## interstitial iron close to the interface of SiO2 with the (001) face of silicon (model 2), 1.5 Å into the Si from interface 1, bonded to 4 O at charge +2, bonded to 6 Si at charge -2
TASK results
remark: one site in one model; includes a wider rearrangement of the stack; its rebonding leaves an atom further out short of a bond; the defect moves or rebonds away from this site
effective Hubbard correlation energy U of the defect at charge -1: 0.39 eV

## oxygen vacancy (V_O) close to the interface of ZnO(11-20) with amorphous Al2O3, 2.4 Å into the ZnO from interface 2, at a site bonded to 4 Zn
r²SCAN results
remark: one site in one model; not converged with the cell's size; the same calculation in HSE06 missed its lab check
effective Hubbard correlation energy U of the defect at charge +1: -0.39 eV

## an O vacancy near the interface of monoclinic ZrO2(001) on amorphous SiO2, 1.8 Å into the monoclinic ZrO2 from interface 2, at a site bonded to 3 Zr
r²SCAN results
remark: one site in one model; not converged with the cell's size; the same calculation in HSE06 missed its lab check
effective Hubbard correlation energy U of the defect at charge +1: 0.02 eV

## an As vacancy near the interface of pseudomorphic In0.5Al0.5As on In0.5Ga0.5As(001), 0.7 Å into the In0.5Ga0.5As from interface 1, at a site bonded to 1 Al + 1 Ga + 2 In
HSE06 results
remark: one site in one model; the defect moves or rebonds away from this site; not converged with the cell's size; this method missed its lab check
effective Hubbard correlation energy U of the defect at charge -2: -0.11 eV